Calculated properties

Calculations on the aluminum–phosphorus neutral-atom pair in isolation (lowest electronic state found, spin-unrestricted) with scalar-relativistic r2SCAN yield a net number of unpaired electrons at 0.15 Å of 2, a net number of unpaired electrons at 0.2 Å of 2, a net number of unpaired electrons at 0.25 Å of 2, a net number of unpaired electrons at 0.35 Å of 4, a net number of unpaired electrons at 0.4 Å of 4 and a net number of unpaired electrons at 0.45 Å of 0.00.
With LAK on r2SCAN geometries, we obtain for a Zn atom (neighbours O at 1.97, 1.97, 1.98 and 2.16 Å; nearest metal Ga at 2.69 Å; 2.2 Å from the defect) at an O vacancy (charge +2; the missing O was bonded to 1 Ga and 3 Zn; nearest metals Ga at 1.8 Å, Zn at 2.0 Å, Zn at 2.2 Å, Zn at 2.7 Å and In at 3.6 Å) in amorphous multicomponent oxide with In, Ga and Zn cations in a mole ratio of 2:1:2 (remark: such values missed their lab check; a learned potential made the glass) a ⁶⁷Zn quadrupolar coupling constant C_Q of 26.6 MHz and a quadrupolar asymmetry parameter ηQ of 0.39.